Within r²SCAN+rVV10, a Cl atom (bonded to 3 Mo of the surface) of reacted SiH2Cl2 (split into ClH2Si (on O) and Cl (on Mo)) on half-monolayer (2×1) phase of O in triply coordinated sites on Mo(110) (surface coverage 0.89 nm⁻²) (remark: other products may be lower) is found to have a length of the shortest bond from chlorine to surface molybdenum of 2.48 Å, a length of the longest bond from chlorine to surface molybdenum of 2.68 Å and a height h above the top non-H atom of the adsorbate-free slab of 0.9 Å.